Computed values

Q: What does HSE06 hybrid DFT give for CuO24P6Ti3V2 (P1, No. 1)?
A: The calculated energy band gap is 1.63 eV.

Task: estimate the HSE06 hybrid DFT result for (C6H8N2)(C6I2F4) (P-1).
Answer: calculated energy band gap 3.90 eV